Calculated properties

Compound; Symmetry; Case; Theory; Remark; Result; observed
Zr2TiSe6; P-31m, no. 162; sheet, 1L nanosheet; rVV10; -; conduction band minimum below the vacuum level 5.37 eV; -
Sn4SO7; R3, no. 146; -; SevenNet-0 (machine-learned potential); -; "speed of sound (shear waves, polycrystal) 1.820 km s⁻¹; Debye temperature from elastic constants 265.3 K"; -
TaMo3S7Se; P3m1, no. 156; -; optB88-vdW; -; mean density of states in a window of roughly ±0.4 eV centred on EF 0.198 states/eV per atom; -
InAlPSb; Cm; -; PET-OMAD-S (machine-learned potential); -; B0 57 GPa; -
Ga2AlIn3N6; P1; -; r²SCAN; -; "theoretical density 6.236 g/cm^3; average nearest-neighbor distance 1.973 Å; lattice constant a 5.787 Å; unit-cell parameter b 5.791 Å; cell length c 5.794 Å; mean interatomic distance between aluminum and its 4 nearest neighbouring atoms 1.920 Å"; -
(010)-oriented CuGeSiP3 surface; Cm, no. 8; 3.7 Å thin film; HSE; doubtful: it includes the strain energy of another functional's geometry; surface energy per unit area 0.68 J m-2; -
BaPt3Cu2; P6/mmm; neutral Cu vacancy, 36-atom cell; HSE; -; mean density of states in a window of roughly ±0.4 eV centred on EF 0.277 states/eV per atom; -
CrI3; R-3; sheet, 2 layers; rVV10; -; energy of cleavage 0.30 J m-2; -
PdAu4Ag3; I4/mmm, no. 139; -; HSE; -; mean density of states in a window of roughly ±0.2 eV centred on EF 0.260 states/eV per atom; -
Pd5AuIn3; P6_3/mcm, no. 193; neutral vacant Pd site (11-fold site), 36-site supercell, all Δμ = 0 relative to the elemental phases; HSE; doubtful: it includes the strain energy of another functional's geometry; defect formation energy 0.82 eV; -
Mg2OsRuO8; P2; -; vdW-DF2; doubtful: it includes the strain energy of another functional's geometry; enthalpy of mixing ΔH_mix from the P2/c end members MgRuO4 and MgOsO4 -33.01 meV atom⁻¹; -
MoCoGa; F-43m, no. 216; -; GGA-PBEsol; -; lowest Γ-point phonon frequency excluding acoustic modes (imaginary reported as negative) 225.4 cm-1; -
delta-Pd2Al3; -; -; MS1; -; mean density of states in a window of roughly ±0.4 eV centred on EF 0.235 states/eV per atom; -
LaRuIn; P-62m; (10-10) surface, 6.4 Å film; PET-OMAD-S (machine-learned potential); -; surface energy per unit area 1.08 J m-2; -
cesium magnesium triiodide (CsMgI3); P6_3/mmc, no. 194; (10-10) surface plane, 7.0 Å thin film; r2SCAN+D4; -; calculated electronic band gap 4.22 eV; bulk CsMgI3 (CsNiCl3 type, P63/mmc): band gap 4.8 eV (approximate value)
LaRh6Sn4; P-6m2, no. 187; substitutional Ir impurity at the Rh site (12-fold site), 1/18 substitution; r²SCAN; -; mean density of states in a window of roughly ±0.4 eV centred on EF 0.459 states/eV per atom; -
Li3LaAs2; -; (10-10) film, around 11 angstroms thick, outermost lithium swapped out for sodium; HSEsol; -; VBM depth below vacuum 3.23 eV; -
CoNiAs; Pnma, no. 62; neutral vacant As site, periodic cell with 24 atoms; GGA-PBEsol; -; "mean density of states in a window of roughly ±0.4 eV centred on EF 0.889 states/eV per atom; electron spin polarization in an energy window around EF -28.43 %; net μ_spin per cell 3.509 μB; largest on-site spin moment 1.004 μB"; -
Pd7Au6Sn3; P4/mmm, no. 123; neutral vacant Sn site (next to 12 Pd), 32-site supercell, all Δμ = 0 relative to the elemental phases; r²SCAN; -; defect formation energy 2.70 eV; -
Cs5Nb2S4Br9; Immm, no. 71; neutral Nb self-interstitial, 40-site supercell, all Δμ = 0 relative to the elemental phases; GGA-PBEsol; -; defect formation energy 0.53 eV; -
(110)-oriented FePdNi4 surface; C2/m, no. 12; 6.4 Å thin film; r²SCAN; -; surface energy per unit area 2.36 J m-2; -
Mg5Zr4; I4/mmm, no. 139; -; r2SCAN+SOC; -; calculated electronic band gap 0.00 eV; -
SrPbSe2; P4/mmm; In substituting for Pb, 1 in 8; optB86b-vdW; doubtful; "net μ_spin per cell 0.463 μB; largest on-site spin moment 0.100 μB"; -
Ag2SnTe3; Cc; neutral Sn vacancy, 36-atom cell; GGA-PBEsol; -; "average outward breathing displacement of the defect's nearest neighbours -0.474 Å; largest displacement magnitude among host-lattice atoms 0.602 Å"; -